DFT results

Calculations on rhombohedral NaLi2AlF6 [R-3] with PET-MAD-S 1.6+D3(BJ) (machine-learned potential) yield a frequency of the lowest Γ-point optical mode (negative values denote imaginary frequencies) of 138.1 cm^-1. Calculations on tetragonal Ti2GeAsTe2 [P-4m2] with SCAN+rVV10 yield a volume of 21 A^3/atom. With PBEsol, we obtain for tetragonal TaTiWMo [P4mm] a formation enthalpy of -0.1 eV/atom. With SevenNet-0 (machine-learned potential), we obtain for triclinic Ag2CuSbO4 [P1] (remark: without LO-TO splitting) a top zone-centre optical mode of 641 cm^-1. With vdW-DF2, we obtain for tetragonal NaLiSrSiO4 [I-4] (-1% biaxial strain in the (001) plane) an E(ε) − E(0) of 1.115 meV per atom and an average in-plane stress (σxx + σyy)/2 (tensile > 0) of -1.324 GPa. With HSE06, we obtain for IrTaO4 [I41md] a bulk modulus of 271 GPa. Calculations on orthorhombic Cr3WSi8 [C222] with SevenNet-l3i5 (machine-learned potential) yield a formation enthalpy of -0.3 eV/atom. Calculations on monoclinic Cu2MnGeSe3Te [Cm] with r²SCAN yield a maximum atom-resolved spin moment of 4.402 μB.